Calculated properties

Crystal	Symmetry	Theory	Incompressibility [GPa]
alpha-AgVO3	-	r²SCAN+rVV10	65
orthorhombic SnTa2O6	Pnma, no. 62	DFT-r2SCAN	64